First-principles data

We ran DFT-r2SCAN on monoclinic Pd8CuP2 (C2/m) and found that its avg. Bader vol. (Pd) is 15.7 Å³, its avg. Bader vol. (Cu) is 12.2 Å³ and its avg. Bader vol. (P) is 11.6 Å³.
We ran DFT-r2SCAN on tetragonal ScPt2Zn4 (P4_2/mnm) and found that its avg. Bader vol. (Sc) is 11.8 Å³, its avg. Bader vol. (Pt) is 24.6 Å³ and its avg. Bader vol. (Zn) is 12.6 Å³.
We ran DFT-r2SCAN on YPd2Zn5 (Immm) and found that its avg. Bader vol. (Y) is 16.4 Å³, its avg. Bader vol. (Pd) is 21.2 Å³ and its avg. Bader vol. (Zn) is 15.3 Å³.
We ran r2SCAN+rVV10 on trigonal Ba3Pd4Bi2Sb2 (P-3m1) and found that its avg. Bader vol. (Ba) is 28.4 Å³, its avg. Bader vol. (Pd) is 26.2 Å³, its avg. Bader vol. (Bi) is 32.8 Å³ and its avg. Bader vol. (Sb) is 34.1 Å³.
We ran DFT-r2SCAN on orthorhombic BaGa2Ge2 (Cmcm) and found that its avg. Bader vol. (Ba) is 27.6 Å³, its avg. Bader vol. (Ga) is 21.9 Å³ and its avg. Bader vol. (Ge) is 24.7 Å³.
We ran DFT-r2SCAN on Co2RuInN (P4/mmm) and found that its avg. Bader vol. (Co) is 11.0 Å³, its avg. Bader vol. (Ru) is 15.2 Å³, its avg. Bader vol. (In) is 15.4 Å³ and its avg. Bader vol. (N) is 8.0 Å³.
We ran DFT-r2SCAN on orthorhombic Na2LiAgSe2 (Ibam) and found that its avg. Bader vol. (Na) is 9.9 Å³, its avg. Bader vol. (Li) is 3.6 Å³, its avg. Bader vol. (Ag) is 21.2 Å³ and its avg. Bader vol. (Se) is 40.2 Å³.
We ran r2SCAN+rVV10 on Pb2BiAuTe2S3 (Pmmn) and found that its avg. Bader vol. (Pb) is 24.1 Å³, its avg. Bader vol. (Bi) is 22.5 Å³, its avg. Bader vol. (Au) is 24.8 Å³, its avg. Bader vol. (Te) is 31.9 Å³ and its avg. Bader vol. (S) is 26.4 Å³.
We ran DFT-r2SCAN on rhombohedral Ca4ScTa3N8 (R-3m) and found that its avg. Bader vol. (Ca) is 11.3 Å³, its avg. Bader vol. (Sc) is 8.6 Å³, its avg. Bader vol. (Ta) is 10.6 Å³ and its avg. Bader vol. (N) is 13.7 Å³.
When C9H15GdO12 (Cc) is calculated with r2SCAN+rVV10, the avg. Bader vol. (Gd) is 13.7 Å³, the avg. Bader vol. (H) is 2.4 Å³, the avg. Bader vol. (C) is 8.1 Å³ and the avg. Bader vol. (O) is 15.1 Å³.
When KNa2BS3 (Pmmn) is calculated with r2SCAN+rVV10, the avg. Bader vol. (K) is 24.7 Å³, the avg. Bader vol. (Na) is 9.5 Å³, the avg. Bader vol. (B) is 4.9 Å³ and the avg. Bader vol. (S) is 39.1 Å³.
When monoclinic YAgSiS4 (P2_1/m) is calculated with DFT-r2SCAN, the avg. Bader vol. (Ag) is 21.3 Å³, the avg. Bader vol. (Y) is 14.9 Å³, the avg. Bader vol. (Si) is 5.4 Å³ and the avg. Bader vol. (S) is 29.2 Å³.
When orthorhombic Y2CuSn3 (Fmmm) is calculated with DFT-r2SCAN, the avg. Bader vol. (Y) is 18.0 Å³, the avg. Bader vol. (Cu) is 19.1 Å³ and the avg. Bader vol. (Sn) is 30.6 Å³.
When monoclinic Pd2AgGa8 (C2/m) is calculated with DFT-r2SCAN, the avg. Bader vol. (Pd) is 19.8 Å³, the avg. Bader vol. (Ag) is 18.5 Å³ and the avg. Bader vol. (Ga) is 17.1 Å³.
We ran r2SCAN+rVV10 on triclinic PtB2S4O16 (P-1) and found that its avg. Bader vol. (Pt) is 20.6 Å³, its avg. Bader vol. (B) is 1.1 Å³, its avg. Bader vol. (S) is 3.6 Å³ and its avg. Bader vol. (O) is 14.8 Å³.
We ran DFT-r2SCAN on orthorhombic Sc6ZrIn5 (Immm) and found that its avg. Bader vol. (Sc) is 13.9 Å³, its avg. Bader vol. (Zr) is 26.7 Å³ and its avg. Bader vol. (In) is 32.4 Å³.
We ran DFT-r2SCAN on tetragonal NbRuPt2 (P4/mmm) and found that its avg. Bader vol. (Nb) is 11.7 Å³, its avg. Bader vol. (Ru) is 14.8 Å³ and its avg. Bader vol. (Pt) is 17.0 Å³.
When Zr2CoPdCu (P21/m) is calculated with DFT-r2SCAN, the avg. Bader vol. (Zr) is 14.6 Å³, the avg. Bader vol. (Co) is 15.8 Å³, the avg. Bader vol. (Pd) is 23.0 Å³ and the avg. Bader vol. (Cu) is 15.1 Å³.
We ran DFT-r2SCAN on TbRu2P2 (I4/mmm) and found that its avg. Bader vol. (Tb) is 15.6 Å³, its avg. Bader vol. (Ru) is 15.9 Å³ and its avg. Bader vol. (P) is 15.2 Å³.
We ran DFT-r2SCAN on monoclinic Y4PtAsS2 (P2/m) and found that its avg. Bader vol. (Y) is 15.3 Å³, its avg. Bader vol. (Pt) is 33.7 Å³, its avg. Bader vol. (As) is 32.4 Å³ and its avg. Bader vol. (S) is 28.4 Å³.
When Zr4Zn3In (P4/mmm) is calculated with DFT-r2SCAN, the avg. Bader vol. (Zr) is 17.3 Å³, the avg. Bader vol. (Zn) is 19.7 Å³ and the avg. Bader vol. (In) is 25.6 Å³.
We ran r2SCAN+U on FeIn2TeO8 (Cmmm) and found that its avg. Bader vol. (Fe) is 7.6 Å³, its avg. Bader vol. (In) is 11.1 Å³, its avg. Bader vol. (Te) is 8.7 Å³ and its avg. Bader vol. (O) is 12.9 Å³.
We ran DFT-r2SCAN on orthorhombic Mg2Pt5Sn (Pbam) and found that its avg. Bader vol. (Mg) is 5.0 Å³, its avg. Bader vol. (Pt) is 20.2 Å³ and its avg. Bader vol. (Sn) is 15.3 Å³.
When Cu12Au3Ga (P4/mmm) is calculated with DFT-r2SCAN, the avg. Bader vol. (Cu) is 11.5 Å³, the avg. Bader vol. (Au) is 18.1 Å³ and the avg. Bader vol. (Ga) is 12.8 Å³.
When orthorhombic Zr3Cu9Al2 (Immm) is calculated with DFT-r2SCAN, the avg. Bader vol. (Zr) is 14.6 Å³, the avg. Bader vol. (Cu) is 15.7 Å³ and the avg. Bader vol. (Al) is 8.9 Å³.
We ran DFT-r2SCAN on tetragonal La2YRh4Sn3 (P-4m2) and found that its avg. Bader vol. (La) is 23.2 Å³, its avg. Bader vol. (Y) is 15.7 Å³, its avg. Bader vol. (Rh) is 23.8 Å³ and its avg. Bader vol. (Sn) is 22.4 Å³.
When rhombohedral Ba4MgIr3O12 (R-3m) is calculated with DFT-r2SCAN, the avg. Bader vol. (Ba) is 22.1 Å³, the avg. Bader vol. (Mg) is 4.6 Å³, the avg. Bader vol. (Ir) is 11.2 Å³ and the avg. Bader vol. (O) is 12.6 Å³.
We ran DFT-r2SCAN on orthorhombic CeNiGa2 (Cmmm) and found that its avg. Bader vol. (Ce) is 21.4 Å³, its avg. Bader vol. (Ni) is 15.6 Å³ and its avg. Bader vol. (Ga) is 19.4 Å³.
We ran r2SCAN+U on rhombohedral CeNb6Cl18 (R-3) and found that its avg. Bader vol. (Ce) is 20.3 Å³, its avg. Bader vol. (Nb) is 13.7 Å³ and its avg. Bader vol. (Cl) is 28.9 Å³.
When Cs2RbMgCl5 (Immm) is calculated with r2SCAN+rVV10, the avg. Bader vol. (Cs) is 37.4 Å³, the avg. Bader vol. (Rb) is 29.7 Å³, the avg. Bader vol. (Mg) is 5.5 Å³ and the avg. Bader vol. (Cl) is 33.3 Å³.
We ran DFT-r2SCAN on orthorhombic Sc6PtAg5 (Immm) and found that its avg. Bader vol. (Sc) is 11.7 Å³, its avg. Bader vol. (Pt) is 30.7 Å³ and its avg. Bader vol. (Ag) is 26.5 Å³.
When Y2NiRhB2N2 (P-4m2) is calculated with DFT-r2SCAN, the avg. Bader vol. (Y) is 13.1 Å³, the avg. Bader vol. (Ni) is 11.7 Å³, the avg. Bader vol. (Rh) is 16.1 Å³, the avg. Bader vol. (B) is 6.1 Å³ and the avg. Bader vol. (N) is 14.7 Å³.